With the Boltzmann equation for a metal (r2SCAN, scaled by Ziman's formula, with PBEsol's spin-orbit correction), we obtain for Y3As2Te [P-3m1] a resistivity due to phonon scattering at 77 K, calculated with Ziman's formula of 3.02 μΩ·cm.
With the Boltzmann equation for a metal (r2SCAN, scaled by Ziman's formula, with PBEsol's spin-orbit correction), we obtain for trigonal La3As2Te [P-3m1] a resistivity due to phonon scattering at 77 K, calculated with Ziman's formula of 4.44 μΩ·cm.
Calculations on hexagonal BaInSn [P63/mmc] with the Boltzmann equation for a metal (r2SCAN, scaled by Ziman's formula, with PBEsol's spin-orbit correction) yield a resistivity due to phonon scattering at 77 K, calculated with Ziman's formula of 26.80 μΩ·cm.
Calculations on epsilon-Hf3N2 (spin-orbit: if heavy) with the Boltzmann equation for a metal (r2SCAN, scaled by Ziman's formula, with PBEsol's spin-orbit correction) yield a resistivity due to phonon scattering at 77 K, calculated with Ziman's formula of 3.82 μΩ·cm.